compound  symmetry  system  lab value  theory  remark  result
NaTlCu2Te2  P-3m1  -  -  B1WC  -  calculated band gap 1.2 eV
Ta4PdPt5  Amm2, no. 38  -  -  r²SCAN+SOC  -  volume 16 Å³/atom
Fr2K2OI2  I4/mmm, no. 139  -  -  optPBE-vdW  -  calculated smallest direct gap 1.116 eV
cubic CsO4Cl  F-43m  -  -  HSE06  -  calculated band gap 7.4 eV
Sr2GaBiO6  C2/m, no. 12  -  -  AM05  -  electron effective mass 0.53 m_e
Mo3Nb3Pt2  R32, no. 155  -  -  PBEsol  -  lowest optical phonon at the zone centre (negative if imaginary) 76.93 cm⁻¹
BaV2O6  C222, no. 21  -  -  PBEsol  -  volume 16 Å³/atom
Fe5Ga  Cmmm, no. 65  +1.6% biaxial strain parallel to (001)  -  HSE06  -  calculated band gap 0.0 eV
Pd  Fm-3m, no. 225  -  -  WC  -  density of states within about 0.2 eV of the Fermi level 2.189 states/eV per atom; mean Fermi velocity 3.014 10⁵ m/s
PbTiO3  P2_1/m, no. 11  -3% biaxial strain parallel to (100)  unstrained PbTiO3 (P4mm): electronic permittivity 6.25, refractive index 2.668 (ceramic, at 633 nm)  PBEsol  -  lowest optical phonon at the zone centre (negative if imaginary) 48.43 cm⁻¹; mean electronic relative permittivity 5.699; long-wavelength refractive index (mean over directions) 2.387
Y2In2GaN5  R-3m, no. 166  -0.75% biaxial strain parallel to (10-10)  -  CHGNet 0.3.0 (machine-learned potential)  -  lowest optical phonon at the zone centre (negative if imaginary) -135.4 cm⁻¹
Ti3V3Mo2WCo3  Imm2, no. 44  -  -  SevenNet-0 (machine-learned potential)  -  bulk modulus 204 GPa
LaSc2Ga3  P4/mmm  -  -  PET-OMAD-S (machine-learned potential)  without LO-TO splitting  highest zone-center phonon 214 cm-1
V3W5  Im-3m  -  -  rMS-RPBEl  -  formation energy -0.1 eV/atom
GaVO4  P2/c, no. 13  -  -  HSE06  -  density 5.342 g/cm³; mean distance to the nearest neighbour 1.791 Å; lattice constant a 4.436 Å; lattice constant b 5.467 Å; lattice constant c 4.734 Å; β of the conventional cell 90.55 °
GaAl2B2As5  R3m, no. 160  -  -  MACE-MPA-0 (machine-learned potential)  without LO-TO splitting  highest zone-center phonon 444 cm-1
HfZrPtTe6  Cm, no. 8  -  -  HSE06  -  calculated smallest direct gap 0.484 eV
Ca2Cd3ZnO6  C2, no. 5  -  -  r2SCAN  -  calculated smallest direct gap 1.544 eV
TiSeTe  P-3m1, no. 164  -  -  rVV10  without LO-TO splitting  highest zone-center phonon 285 cm-1
SrMg2SbBi  P3m1, no. 156  -  -  WC  -  hole mass (harmonic mean over directions) 0.160 m_e
Ga4SnSb2Te  I-42m, no. 121  -  -  PBEsol  -  shear modulus (Hill average) 27.10 GPa; Young's modulus (Hill average) 68.17 GPa; elastic constant C11 71.97 GPa; elastic constant C12 35.23 GPa; elastic constant C13 33.89 GPa; elastic constant C33 72.29 GPa
PdRuF6  R-3, no. 148  +0.5% biaxial strain parallel to (0001)  -  PBEsol  doubtful: two programs disagree under PBEsol  magnetic moment 0.0 μB/atom
Zn6SeTe5  R3, no. 146  -  -  PBEsol  doubtful  static dielectric constant 11
Y2ScAl6  P6/mmm, no. 191  -  -  r2SCAN  -  calculated band gap 0.0 eV